Computed values

1. cubic ordered Sn₀.₂₅Ge₀.₇₅Se (Pm3̄m): PBEsol highest phonon frequency at q = 0 for the cell used in the calculation 145.0 cm-1
2. tetragonal ordered ScAs₀.₅P₀.₅ (P4/mmm): PET-OMat-S (machine-learned potential) highest phonon frequency at q = 0 for the cell used in the calculation 271.4 cm-1, energy of mixing ΔE_mix (reference states: ScAs and ScP, both in space group Fm3̄m) 12.37 meV per atom
3. orthorhombic Hf₂Nb₃CN₄ (Immm): SevenNet-0 (machine-learned potential) highest phonon frequency at q = 0 for the cell used in the calculation 532.2 cm-1
4. orthorhombic ScV₂Ni₂N₅ (Cmmm): MACE-MPA-0 (machine-learned potential) highest phonon frequency at q = 0 for the cell used in the calculation 821.0 cm-1